Formula & System & Method & Remark & Gain of s electrons in the atom's sphere (relative to the same atom without the defect) \\
\hline
amorphous In-Ga-O with In:Ga = 2:1 & In atom (with a share of the trapped electrons; neighbours O at 2.17, 2.19, 2.24 and 2.30 Å; nearest metal In at 2.86 Å; 5.88 Å from the defect) at interstitial H (charge -1; as a hydroxyl; nearest metals In at 2.6 Å, In at 2.6 Å, In at 2.8 Å, In at 2.9 Å and In at 3.3 Å) & DFT-r2SCAN & a learned potential made the glass; metals trap two of the electrons, and in HSE06 such forms are almost never as stable as charge +1 & 0.10 \\
amorphous In-Ga-Zn-O (In:Ga:Zn = 2:3:1) & Ga atom (with a share of the trapped electrons; neighbours O at 1.85, 1.85 and 1.94 Å; nearest metal In at 2.70 Å; 1.68 Å from the defect) at an O vacancy with one H 2.5 Å away (charge -1; as H on metal; the missing O was bonded to 2 In, 1 Ga and 1 Zn; the metals nearest to the vacant site are In at 1.6 Å, Ga at 1.7 Å, Zn at 2.3 Å, In at 2.6 Å and In at 3.5 Å) & DFT-r2SCAN & a learned potential made the glass; metals trap two of the electrons, and in HSE06 such forms are almost never as stable as charge +1 & 0.07 \\
amorphous InGaZnO$_{4}$ with a low mass density of 5.53 g cm⁻³ & In atom (with a share of the trapped electrons; neighbours O at 2.08, 2.26, 2.28, 2.37 and 2.38 Å; nearest metal Ga at 2.72 Å; 1.91 Å from the defect) at an O vacancy (charge 0; the missing O was bonded to 2 In and 2 Ga; nearest metals Ga at 1.8 Å, In at 1.9 Å, Ga at 2.4 Å, In at 2.6 Å and Ga at 3.4 Å) & DFT-r2SCAN & a learned potential made the glass & 0.09 \\
amorphous In-Ga-Zn-O (In:Ga:Zn = 1:3:6) & Ga atom (with a share of the trapped electrons; neighbours O at 1.88, 1.88 and 1.93 Å; nearest metal Zn at 2.52 Å; 1.69 Å from the defect) at an O vacancy holding one H (charge -1; as H on metal; the missing O was bonded to 1 Ga and 3 Zn; nearest metals Zn at 1.5 Å, Ga at 1.7 Å, Zn at 2.0 Å, Zn at 2.3 Å and Ga at 3.4 Å) & DFT-r2SCAN & a learned potential made the glass; metals trap two of the electrons, and in HSE06 such forms are almost never as stable as charge +1 & 0.08 \\
amorphous In-Ga-O with In:Ga = 1:1 & In atom (with a share of the trapped electrons; neighbours O at 2.09, 2.11 and 2.14 Å; nearest metal In at 2.76 Å; 1.99 Å from the defect) at an O vacancy with one H 3.4 Å away (charge -1; as H on metal; the missing O was bonded to 3 In and 1 Ga; the metals nearest to the vacant site are In at 1.5 Å, In at 2.0 Å, Ga at 2.2 Å, In at 3.3 Å and Ga at 3.6 Å) & DFT-r2SCAN & a learned potential made the glass; metals trap two of the electrons, and in HSE06 such forms are almost never as stable as charge +1 & 0.11 \\